Calculated properties

Compound; Space group; System; Theory; Result
monoclinic RbGaCr₂O₈; C2/m; Ca-on-Rb substitution, 1 of 4 replaced; r²SCAN; "computed largest E_g near the Fermi energy 2.359 eV; computed E_gap (HOMO-LUMO) 0.176 eV"
orthorhombic magnesium germanium nitride; Pna2₁; Co-on-Ge substitution, doped with 12.5% cobalt; GGA-PBEsol; "net spin magnetization integrated over the cell 3 μB; maximum local spin moment 1.840 μB"
monoclinic Hf₂ZrSn₂S₁₀; Cm; nanosheet, thickness 1 layer; r2SCAN+D3(BJ); ionization potential (IP) 6.93 eV
orthorhombic La₃B₂N₄; Immm; -; HSE; computed energy band gap 0.00 eV